r2SCAN+rVV10 run on Ba2PCl (space group R-3m), 300 K finished: cubic-to-harmonic force ratio in percent at classical thermal displacements = 20, percentage contribution of four-phonon processes to the scattering of heat-carrying phonons = 14, percentage contribution of tunneling to thermal conductivity = 3
DFT-r2SCAN run on CaGaIrO6 (space group P-31c), 600 K finished: cubic-to-harmonic force ratio in percent at classical thermal displacements = 24, percentage contribution of four-phonon processes to the scattering of heat-carrying phonons = 9, percentage contribution of tunneling to thermal conductivity = 21
DFT-r2SCAN run on Sc7BCl12 (space group R3), 300 K finished: cubic-to-harmonic force ratio in percent at classical thermal displacements = 20, percentage contribution of four-phonon processes to the scattering of heat-carrying phonons = 5, percentage contribution of tunneling to thermal conductivity = 9
DFT-r2SCAN run on SrAlGeF (space group P4/nmm), 600 K finished: cubic-to-harmonic force ratio in percent at classical thermal displacements = 28, percentage contribution of four-phonon processes to the scattering of heat-carrying phonons = 15, percentage contribution of tunneling to thermal conductivity = 6
DFT-r2SCAN run on spinel MgRh2O4 (space group Fd-3m), at 600 K finished: cubic-to-harmonic force ratio in percent at classical thermal displacements = 20, percentage contribution of four-phonon processes to the scattering of heat-carrying phonons = 6, percentage contribution of tunneling to thermal conductivity = 2
DFT-r2SCAN run on LaYO3 (space group P21/m), 600 K finished: cubic-to-harmonic force ratio in percent at classical thermal displacements = 20, percentage contribution of four-phonon processes to the scattering of heat-carrying phonons = 10, percentage contribution of tunneling to thermal conductivity = 12
DFT-r2SCAN run on Li2CoGeS4 (space group Pc), 600 K finished: cubic-to-harmonic force ratio in percent at classical thermal displacements = 29, percentage contribution of four-phonon processes to the scattering of heat-carrying phonons = 18, percentage contribution of tunneling to thermal conductivity = 5
r2SCAN+rVV10 run on Rb3Rh2Br9 (space group P63/mmc), 300 K finished: cubic-to-harmonic force ratio in percent at classical thermal displacements = 22, percentage contribution of four-phonon processes to the scattering of heat-carrying phonons = 21, percentage contribution of tunneling to thermal conductivity = 28
r2SCAN+rVV10 run on Cs3Ca2MgCl9 (space group P-3m1), 300 K finished: cubic-to-harmonic force ratio in percent at classical thermal displacements = 24, percentage contribution of four-phonon processes to the scattering of heat-carrying phonons = 19, percentage contribution of tunneling to thermal conductivity = 33
r2SCAN+U run on HfTaMoO6 (space group P-31c), 600 K finished: cubic-to-harmonic force ratio in percent at classical thermal displacements = 20, percentage contribution of four-phonon processes to the scattering of heat-carrying phonons = 9, percentage contribution of tunneling to thermal conductivity = 11
r2SCAN+rVV10 run on MoTeSe (space group R3m), at 300 K finished: cubic-to-harmonic force ratio in percent at classical thermal displacements = 13, percentage contribution of four-phonon processes to the scattering of heat-carrying phonons = 2, percentage contribution of tunneling to thermal conductivity = 0.00
DFT-r2SCAN run on YF3 (space group Cmcm), 300 K finished: cubic-to-harmonic force ratio in percent at classical thermal displacements = 15, percentage contribution of four-phonon processes to the scattering of heat-carrying phonons = 4, percentage contribution of tunneling to thermal conductivity = 6